First-principles data

a-Al2O3-coated a-InGa3Zn2O8, O vacancy (charge +2; 1.2 Å into the amorphous Al2O3 from the interface; nearest its centre are O at 1.6 Å, Al at 2.0 Å and O at 2.6 Å) in a stack by PBEsol on HSE06 geometries (remark: atoms' shifts narrowly missed their lab check; one small model of the interface; includes a wider rearrangement of the stack; atoms move off their sites) => initial-state O 1s binding-energy shift caused by the defect (one atom 1.6 Å from the defect's centre) 0.53 eV, initial-state Al 2p binding-energy shift caused by the defect (one atom 2.0 Å from the defect's centre) 0.02 eV, initial-state O 1s binding-energy shift caused by the defect (one atom 2.6 Å from the defect's centre) 0.74 eV, initial-state O 1s binding-energy shift caused by the defect (one atom 2.7 Å from the defect's centre) 0.44 eV, initial-state Al 2p binding-energy shift caused by the defect (one atom 2.8 Å from the defect's centre) 0.43 eV, initial-state O 1s binding-energy shift caused by the defect (one atom 2.8 Å from the defect's centre) 0.23 eV
amorphous oxide with a metal composition of In:Ga:Zn = 10:1:1, O atom (bonded to 3 In and 1 Zn; 3.29 Å from the defect) at an O vacancy holding one H (charge -1; as H on metal; the missing O was bonded to 4 In; nearest metals In at 2.0 Å, In at 2.5 Å, In at 2.5 Å, Ga at 2.7 Å and In at 3.2 Å) by r²SCAN (remark: not checked against measurements; a learned potential made the glass; it may ionize in a larger cell; metals trap two of the electrons, and in HSE06 such forms are almost never as stable as charge +1; includes a lasting rearrangement of the glass; without the cell's charged background, about 0.2 eV higher per unit of positive charge; with the core hole its sign may differ) => initial-state O 1s binding-energy shift (relative to its element's mean in the defect-free film) 0.41 eV, initial-state O 1s binding-energy shift (relative to the same atom without the defect) -0.01 eV
amorphous oxide with a metal composition of In:Ga:Zn = 1:3:6, O atom (bonded to 2 Ga and 1 Zn; 3.08 Å from the defect) at an O vacancy (charge +2; the missing O was bonded to 4 Zn; nearest metals Zn at 2.4 Å, Zn at 2.8 Å, Zn at 3.0 Å, Zn at 3.1 Å and Ga at 3.6 Å) by HSE06 on r2SCAN geometries (remark: such values missed their lab check; a learned potential made the glass; includes a lasting rearrangement of the glass) => quadrupole coupling C_Q of ¹⁷O 5.79 MHz
OH2 on Se's site in free-standing monolayer 2H-WSe2 by dielectric-dependent range-separated hybrid r2SCAN (remark: the same atoms are lower as another defect; such values missed their lab check) => transition level above valence band (+1/0) 0.74 eV, transition level below conduction band (+1/0) 1.84 eV, transition level relative to the vacuum level (+1/0) -5.03 eV
reaction Ru(CH2CHCHCH2)(PhEt)* → Ru(cyclo[C(CHCH3)CHCHCHCHCH])(CH2CHCHCH2)* + H* on Ru(0001) precovered with 7.5 CO per nm², 1.59 nm² cell, PhEt: ethylbenzene by harmonic transition-state theory on optB88-vdW//rev-vdW-DF2 (remark: the same calculation in rev-vdW-DF2 missed its lab check on clean surfaces' barriers; may be too fast, as any rise to the separated fragments isn't counted) => log10 of the reaction probability per collision from the gas (300 °C, if the layer doesn't block it) 0.0
reaction MoH2Cp2* → MoHCp2* + H* on Si-terminated Mo5Si3(110) by r2SCAN+rVV10//rev-vdW-DF2 (remark: this method puts whole depositions too far uphill) => reaction energy (each species adsorbed separately) -0.91 eV
diamond cubic Si (#227), germanium on a lattice site adjacent to fluorine in an interstitial position (Ge_Si–F_i), μ_tot(q = 0) = 1 μB, μ_tot(q = -1) = 0 μB, q = 0 in a metastable atomic configuration by HISS (remark: one charge is never the lowest (negative U); the pair isn't bound at some charges; from an extrapolated curve; such barriers missed their lab check, and real ones can be far lower) => Marcus capture barrier (electron capture at charge 0) 0.67 eV, classical capture barrier from the configuration-coordinate curves (hole capture at charge -1) 0.01 eV, Marcus capture barrier (hole capture at charge -1) 0.01 eV
amorphous indium-gallium oxide (1:5 In:Ga), O atom (bonded to 1 In and 2 Ga; 3.01 Å from the defect) at an O vacancy (charge 0; the missing O was bonded to 1 In and 2 Ga; nearest metals Ga at 1.5 Å, Ga at 1.7 Å, In at 2.2 Å, Ga at 3.5 Å and Ga at 3.6 Å) by r²SCAN (remark: such values missed their lab check; a learned potential made the glass) => quadrupole coupling C_Q of ¹⁷O 3.96 MHz, field-gradient asymmetry η 0.32